- Ga4AlN2As3 (R3m, no. 160), (0001) biaxial strain, ε = -0.5%: PET-OMat-S (machine-learned potential) (remark: without LO-TO splitting) ω_max(Γ) 660 cm^-1